{"formula": "Ir2Ni", "sg": "Immm", "xc": "HSE06", "remark": "doubtful: it includes the strain energy of another functional's geometry", "formation energy [eV/atom]": 0.06}
{"formula": "Mg₂ZnWO₆", "sg": "R3", "case": "substitutional Ag on the Mg site (Ag_Mg) (site 2 of 2), 1 in 8", "xc": "AK13", "M_tot per cell [μB]": 0.999, "maximum atom-resolved spin moment [μB]": 0.406}
{"formula": "Ca2PbBr6", "sg": "C2/m", "xc": "LDA", "computed minimum direct band gap [eV]": 3.398}
{"formula": "AgAu₂InSb₂", "sg": "P4̄m2", "case": "neutral vacancy on the Au sublattice (V_Au), 24-atom cell", "xc": "HSE06", "density of electronic states g(E) within roughly 0.4 eV on either side of the Fermi level [states/eV per atom]": 0.331}
{"formula": "strontium monogermanide (SrGe)", "case": "(001) surface slab, about 10 Å thick", "xc": "PBEsol", "length of lattice vector a [Å]": 4.764, "lattice constant b [Å]": 11.32, "average nearest-neighbour interatomic distance [Å]": 2.895, "thickness between the outermost atoms [Å]": 8.762}
{"formula": "ordered CaIn₂.₅Ga₀.₅", "sg": "I4/mmm", "case": "substitutional Sn on the In site (Sn_In) (next to 4 Ca, 2 Ga and 6 In), 1 in 20", "xc": "r2SCAN", "length of lattice vector a [Å]": 6.506, "unit cell dimension c [Å]": 9.394, "avg. dopant–NN distance (12 neighbors) [Å]": 3.282, "relative change in volume per atom [%]": 0.209}
{"formula": "NaAgF2", "sg": "C2/m", "case": "(100) surface, 8.2 Å film", "xc": "LDA", "E_vac − E_CBM [eV]": 4.18}
{"formula": "SnSc₂Te₄", "sg": "F222", "xc": "SevenNet-l3i5 (machine-learned potential)", "mean atomic volume [Å^3/atom]": 31.8}
{"formula": "Hf₆CuTe₂", "sg": "P6̄2m", "case": "(101̄0) face, 13.0 Å film", "xc": "MACE-MPA-0 (machine-learned potential)", "E_surf [J/m²]": 0.99}
{"formula": "distrontium copper trioxide (Sr₂CuO₃)", "sg": "Immm", "case": "substitutional Se on the O site (Se_O) (next to 2 Cu), 1 in 15", "xc": "SevenNet-0 (machine-learned potential)", "substitutional energy [eV]": 3.47}
{"formula": "Ca₂HgBr₆", "sg": "C2/m", "case": "two-dimensional crystal, 1 layer", "xc": "TASK", "E_vac − E_CBM [eV]": 4.43}
{"formula": "Ca2AsH", "sg": "Cmcm", "case": "Bi substituting for Ca (12-fold site), 1 in 16", "xc": "r2SCAN", "computed largest gap near EF [eV]": 1.299, "computed energy separation between the highest filled and lowest empty states [eV]": 0.000}
{"formula": "La₈AsTe₄S₃", "sg": "R3̄m", "case": "neutral vacancy on the La sublattice (V_La) (next to 1 As, 2 S and 3 Te), 32-atom cell, from the pure elements", "xc": "r2SCAN", "formation enthalpy [eV]": 2.63}
{"formula": "chalcopyrite magnesium silicon diphosphide", "case": "substitutional Ni on the Si site (Ni_Si), 1 in 16", "xc": "PBEsol", "M_tot per cell [μB]": 2, "maximum atom-resolved spin moment [μB]": 0.614}
{"formula": "IrCo₄Pt", "sg": "P3̄m1", "case": "(101̄0) face, 11.3 Å film", "xc": "r2SCAN", "E_surf [J/m²]": 2.24}
{"formula": "Co2Pt3Ni2", "sg": "R3m", "xc": "PET-OMat-S (machine-learned potential)", "formation energy [eV/atom]": 0.01}
{"formula": "Pb₅SSe₂Te₂", "sg": "I4mm", "xc": "GAM", "computed minimum direct band gap [eV]": 0.712}
{"formula": "Co₂PdAl₃", "sg": "P4/mmm", "case": "(110) face, 4.0 Å film", "xc": "HSE06", "remark": "doubtful", "E_vac − EF [eV]": 4.60}
{"formula": "TiMn2Pt3", "sg": "Cmmm", "case": "(010) surface, 11.8 Å film", "xc": "r2SCAN", "remark": "not the ground state; doubtful", "E_vac − EF [eV]": 4.47}
{"formula": "La₆AlBi", "sg": "P4/mmm", "case": "neutral vacancy on the Bi sublattice (V_Bi), 32-atom cell, from the pure elements", "xc": "PBEsol", "formation enthalpy [eV]": 3.75}
{"formula": "CaLa4Y", "sg": "P4/mmm", "case": "(110) surface, 10.4 Å film", "xc": "r2SCAN", "E_surf [J/m²]": 0.76}
{"formula": "YNiIn₂", "sg": "Cmcm", "case": "(001) face, 7.3 Å film", "xc": "PBEsol", "E_surf [J/m²]": 1.45}
{"formula": "Zr₅Al₂Sb", "sg": "Fmmm", "case": "substitutional Sn on the Sb site (Sn_Sb), 1 in 4", "xc": "PBEsol", "density of electronic states g(E) within roughly 0.4 eV on either side of the Fermi level [states/eV per atom]": 1.125}
{"formula": "PdNi7", "sg": "P4/mmm", "case": "Pt substituting for Ni (site 3 of 4), 3.57% Pt", "xc": "PBEsol", "length of lattice vector a [Å]": 2.527, "unit cell dimension c [Å]": 13.95, "avg. dopant–NN distance (12 neighbors) [Å]": 2.522, "relative change in volume per atom [%]": 1.506}